Calculated properties

tetragonal CaF2 (P4_2/mnm); PBE+D3(BJ); formation energy -4.2 eV/atom; vs measured: CaF2 (fluorite, Fm-3m): formation enthalpy -1219.6 kJ/mol, or -4.2134 eV/atom (298 K)
tetragonal In5N2P2As (I-4m2); GGA-PBEsol; formation energy 0.0 eV/atom
rhombohedral HfTaCSi (R3m); WC (remark: doubtful: it includes the strain energy of another functional's geometry); formation energy -0.6 eV/atom
ZrTiAs2 (P3m1), P3m1 order with 23% unlike pairs; GGA-PBEsol; formation energy -1.1 eV/atom